First-principles data

r2SCAN predicts that Ru4Al3P [Pmmm, #47] has an EFG Vzz (P) of -3.08 ×10²¹ V/m² and a ηQ(P) of 0.76.